DFT-HSE06 run on Mg3CdTe4 (No. 215), Pt_Mg defect, atomically ordered alloy, each species in equilibrium with its pure elemental phase (remark: a hybrid suits this metal reservoir poorly; not checked against measurements) finished: formation energy ΔEf with the Fermi level at the center of the bandgap = 3.05 eV, preferred defect charge q with the electron chemical potential at mid-gap = 0.00 e, formation energy (charge +1, Fermi level at VBM) = 2.50 eV, formation energy (charge 0, Fermi level at VBM) = 3.05 eV, formation energy (charge -1, Fermi level at VBM) = 4.59 eV, formation energy (charge -2, Fermi level at VBM) = 7.12 eV